crystal  symmetry  case  theory  remark  result
F on O's site in amorphous InGaZnO4  -  at an O site originally bonded to Ga at 1.83 Å, Ga at 1.85 Å, Zn at 1.96 Å, Fermi level at the conduction band minimum, against ½F2 and ½O2  DD-PBE0  a learned potential made the glass; not checked against measurements; one site in one model; the ion has left its site, so it's more like an interstitial near a neutral vacancy  defect formation energy E^f[X^q] for q = -1 0.58 eV
MoI3(ads) on Mo(110)  -  -  r2SCAN+rVV10//rev-vdW-DF2  the same calculation in rev-vdW-DF2 missed its lab check; a bond is so stretched that an adsorbate may be little more than its pieces; some starts fell apart, so it may be short-lived  energy of adsorption (negative = exothermic) -7.30 eV; ΔEf (vs. Mo(s), HI(g), H2(g)) -6.88 eV
the aqueous reaction H3PO4 + Sn(OH)3(OIn(OH)2(H2O)) → Sn(OH)3(OP(O)(OH)2) + In(OH)3(H2O)  -  undissociated molecules at 1 mol/L in pure water, no explicit solvent  PBE0-D3(BJ)/SMD//B3LYP-D4  checked against only a few measurements  Gibbs free energy of reaction at 25 °C -4.5 kJ/mol
Cl atom transfer from adsorbed SiHCl2 to the Si-terminated Mo3Si(110) surface, leaving SiHCl*  -  -  RPBE//rev-vdW-DF2  not checked against measurements  reaction energy for separately adsorbed reactants and products 0.07 eV
cyclo[CH2CH2CH2CHCH] adsorbate on Ni-terminated Ni2Si(100) in the δ phase (setting with b < a < c)  -  -  rev-vdW-DF2  this method missed its lab check  energy of adsorption (negative = exothermic) -1.57 eV; formation energy (reference species: CH4(g), H2(g)) 3.24 eV
HCOOH on the silanol-free α-quartz SiO2(0001) surface terminated by Si–O–Si bridges  -  molecular adsorption, coverage 0.70 nm⁻²  rev-vdW-DF2//r2SCAN+rVV10  not checked against measurements  adsorption energy, defined as E(adsorbate/surface) − E(surface) − E(free adsorbate) -0.29 eV
clean Si(111)-2×2 with adatoms  -  reaction Ga(CH3)3(g) → Ga(CH3)2* + CH3* (dissociative adsorption; Ga(CH3)2 goes to the Si rest atom and CH3 to the Si adatom) at an adatom and the nearest rest atom (bare Si and bare Si), lateral cell size 1.54 nm²  RPBE//r2SCAN+rVV10  not checked against measurements  reactant adsorption energy (negative if bound) -0.11 eV; E(product) − E(separated reactants) -1.63 eV
zinc-blende Si0.5Ge0.5  -  Si_i, ordered compound, not a random alloy, M_tot(q = +1) = 1 μB, M_tot(q = 0) = 0 μB  HISS  one charge is never the lowest (negative U); this method missed its lab check  charge-state transition level (1+/0) referenced to the VBM 0.31 eV; charge-state transition level (1+/0) under the CBM 1.04 eV
GaN  P63mc  Ge on Ga's site at the threading screw (c-type) dislocation, Burgers vector [0001], line along [0001], lowest core structure found, one defect per 10.4 Å of line  r2SCAN  -  Ge nearest-neighbour distance at the dislocation core (q = +1) 1.86 Å; Löwdin charge on Ge at the dislocation core in charge state +1 0.84 e; core-centre distance of the minimum-energy site, charge +1 0.9 Å; excess Voronoi cell volume in the defect-free core at its preferred segregation site (charge state +1) 9.0 %
Mo(110) substrate with a pseudomorphic Ti coating  -  -  RPBE  the same calculation in r2SCAN+rVV10 missed its lab check on wetting; a layer relaxed to another structure in this method  ΔEf (ML 3) per atom vs. unstrained bulk metal 0.10 eV
an O vacancy with added 2 H near the interface of amorphous Al2O3 on amorphous SiO2  -  1.2 Å into the amorphous Al2O3 from interface 1  HSE06  one site in one model; the defect moves or rebonds away from this site; this method missed its lab check  isotropic H-1 hyperfine coupling constant of the atom with the largest spin density, charge state +1 710.0 MHz
gaseous In(OH2)⁻  -  triplet, in loosely held pieces, anion of: aquaindium  ωB97X-D3(BJ)  -  ZPE correction 0.597 eV
isolated neutral Br–In atom pair  -  lowest-energy state found, separate α and β spatial orbitals  scalar-relativistic ωB97M-V  unlike r2SCAN's  difference between the numbers of majority- and minority-spin electrons at 0.6 Å 0.00
adsorbed CO on the O-terminated TiN(111) surface, where O fully occupies the next N layer and every third O carries one H  -  molecular adsorption, coverage 1.08 nm⁻²  r2SCAN+rVV10  an idealized termination  substrate deformation energy E_def,sub 0.01 eV; molecular deformation energy on adsorption 0.00 eV; adsorbate-slab interaction energy, excluding deformation energies -0.28 eV; nonlocal vdW term of the adsorption energy -0.11 eV; ZPE change on adsorption 0.03 eV; harmonic wavenumber of the highest-frequency adsorbate mode 2185 cm-1
gas-phase dissociative electron attachment e⁻ + SiCl2(NCMe) → SiCl(NCMe) + Cl⁻  -  NCMe: acetonitrile  B2GP-PLYP-D3(BJ)//ωB97X-D3(BJ)  not checked against measurements  thermochemical reaction threshold ΔE(0 K) 0.60 eV
solid Nb(NtBu)(NMe2)3  -  molecular crystal, space group R-3, 2 formula units per primitive cell, an ordered model of a disordered crystal  PBE0-D4//rev-vdW-DF2  the same calculation in rev-vdW-DF2 missed its lab check on differences between like compounds  static-lattice sublimation energy 85.4 kJ/mol; sublimation enthalpy ΔH_sub at 298 K 81.1 kJ/mol; dispersion component (D4) of the static energy of sublimation 94.7 kJ/mol
gaseous tris(methylcyclopentadienyl)yttrium (Y(MeCp)3)  -  Y atom (bonded to 15 C), isolated molecule  r2SCAN ΔSCF on r2SCAN+rVV10 geometries  its lab check passed, but lacked some of these elements; less sure for a transition metal in a compound  core-level Y 3d5/2 binding-energy shift (relative to Y bonded to 15 C in gaseous YCp3) -0.31 eV; initial-state part of the Y 3d5/2 shift (relative to Y bonded to 15 C in gaseous YCp3) -0.20 eV; final-state (screening) part of the Y 3d5/2 shift (relative to Y bonded to 15 C in gaseous YCp3) -0.11 eV
Si monovacancy in the vicinity of the Si0.75Ge0.25(110)/SiO2 interface with Si0.75Ge0.25 biaxially strained to the Si lattice parameter  -  4.5 angstroms inside the Si0.75Ge0.25 from interface 2, at a site with 1 Ge and 3 Si bonds  HISS  one site in one model; shallow levels aren't counted; a broken-symmetry spin state  energetically favoured charge state with EF at the top of the Si0.75Ge0.25 valence band 0.00 e; stable charge q at the Si0.75Ge0.25 conduction-band edge Fermi level position -1 e
bond scission of adsorbed BHCl that gives BH* and Cl* on iridium (111)  -  -  harmonic transition-state theory on RPBE//rev-vdW-DF2  -  log10 k_fwd (s⁻¹) at 200 °C 12.1; log10 k_fwd (s⁻¹) at 300 °C 12.3; log10 k_fwd (s⁻¹) at 400 °C 12.5; log₁₀(k_−1/s⁻¹), reverse step, per site with θ = 1 for each reacting adsorbate, T = 300 °C 8.1
α-moly disilicide  -  v_Si  r2SCAN  not checked against measurements  P_min, lowest principal value of the elastic dipole tensor Pij (P > 0 for expansion) -10.8 eV; intermediate eigenvalue of the elastic dipole tensor (positive for lattice expansion) -10.8 eV; highest principal component of the elastic dipole tensor, P_max (positive for expansion of the host) 12.1 eV
removal of OH from gaseous WF5(OH) to leave WF5  -  -  r2SCAN-D4//ωB97X-D3(BJ)  not checked against measurements  bond cleavage energy at 0 K 4.39 eV
O_i defect in amorphous In-Ga oxide, cation ratio In:Ga = 2:1  -  site hosting a peroxo group at defect charge 0, one O neighboring Ga at 2.07 Å and In at 2.31 and 2.55 Å, its partner In at 2.14 and 2.19 Å, Fermi level at the bottom of the conduction band, with respect to 1/2 O2  r2SCAN  a learned potential made the glass; not checked against measurements, and a related check on crystals missed; a single hole may be bound too weakly; one site in one model  defect formation energy E^f[X^q] for q = -1 0.58 eV
otherwise bare NiSi(010) slab (Pnma, with b the smallest lattice parameter) carrying 10.6 Br adatoms per nm²  -  A = 1.13 nm² per surface cell  r2SCAN+rVV10  a rebuilt layer, which a real surface needn't reach; the starting surface has a lower form  φ 5.05 eV; Δφ vs. the unmodified surface 0.27 eV
amorphous Ta2O5 with 4.7 OH/nm²  -  reaction O-H* + Ru(EtCp)2 → O-Ru(EtCp)* + EtCpH (Ru(EtCp)2 = bis(ethylcyclopentadienyl)ruthenium) at a full inhibitor layer of (dimethylamino)trimethylsilane (bound by SiMe3(NMe2) + H* → SiC3H9* + C2H7N; 3.9 per nm²), less one molecule per cell,, supercell area 1.27 nm², p_gas = 10 Pa  transition-state theory on HSE06-D3(BJ)//r2SCAN+rVV10  not checked against measurements; one patch of a glass that a learned potential made; the slab has a lower form; with estimated vibrations  log10(k_−1/s⁻¹) for the reverse step at 250 °C 6.8; log10 of the reactive sticking probability at 250 °C -26.8